First-principles data

Compound & Theory & Remark & Rate per path of exchange with a surface atom (25 °C) [s⁻¹] & Rate per path of exchange with a surface atom (100 °C) [s⁻¹] & Rate per path of exchange with a surface atom (250 °C) [s⁻¹] & Rate per path of exchange with a surface atom (400 °C) [s⁻¹] \\
\hline
isolated Ag adatom on Cu(110) under 1.5% biaxial compressive strain & transition-state theory on RPBE with r²SCAN+rVV10's prefactor & not checked against measurements; the prefactor is assumed, and may be tenfold off & 2.3e+06 & 3.4e+07 & 7.7e+08 & 4.3e+09 \\